Relaxed structures from a DFT study of a free-standing 1.2 nm thick (11-20) film of Ni2Al3 (P-3m1); 6 atomic layers

They can include metastable forms, forms that only their symmetry keeps from distorting, and reference structures, such as a clean host or a free molecule. Many lattices were held, and may come from another functional.

A film (18 Al and 12 Ni atoms), relaxed in PBEsol:
30
Lattice="4.8657 0 0 0 6.9292 0 0 0 25" pbc="T T F"
Al 0 3.465 7.45
Al 1.722 1.123 7.49
Al 3.143 5.806 7.49
Ni 4.178 1.134 7.564
Ni 0.688 5.795 7.564
Al 0 0 9.517
Ni 0.715 2.328 9.51
Al 3.152 2.305 9.467
Al 1.713 4.624 9.467
Ni 4.151 4.601 9.51
Al 1.718 1.159 11.497
Ni 4.154 1.16 11.498
Al 0 3.465 11.504
Ni 0.711 5.769 11.498
Al 3.148 5.77 11.497
Al 0 0 13.496
Ni 0.711 2.305 13.502
Al 3.148 2.305 13.503
Al 1.718 4.624 13.503
Ni 4.154 4.624 13.502
Ni 4.151 1.136 15.49
Al 1.713 1.16 15.533
Al 0 3.465 15.483
Ni 0.715 5.793 15.49
Al 3.152 5.769 15.533
Ni 0.688 2.33 17.436
Ni 4.178 4.599 17.436
Al 3.143 2.341 17.51
Al 1.722 4.588 17.51
Al 0 0 17.55

A film (18 Al and 12 Ni atoms), relaxed in r2SCAN:
30
Lattice="4.8657 0 0 0 6.9292 0 0 0 25" pbc="T T F"
Al 1.722 1.118 7.506
Al 0 3.465 7.462
Al 3.144 5.811 7.506
Ni 4.176 1.136 7.565
Ni 0.69 5.793 7.565
Al 0 0 9.518
Ni 0.721 2.325 9.51
Al 3.158 2.308 9.466
Al 1.708 4.621 9.466
Ni 4.144 4.604 9.51
Al 1.715 1.16 11.495
Ni 4.151 1.16 11.501
Al 0 3.465 11.499
Ni 0.715 5.769 11.501
Al 3.151 5.769 11.495
Al 0 0 13.501
Ni 0.715 2.304 13.499
Al 3.151 2.304 13.505
Al 1.715 4.625 13.505
Ni 4.151 4.625 13.499
Ni 4.144 1.139 15.49
Al 1.708 1.156 15.534
Al 0 3.465 15.482
Ni 0.721 5.79 15.49
Al 3.158 5.773 15.534
Ni 0.69 2.329 17.435
Ni 4.176 4.601 17.435
Al 0 0 17.538
Al 3.144 2.346 17.494
Al 1.722 4.583 17.494
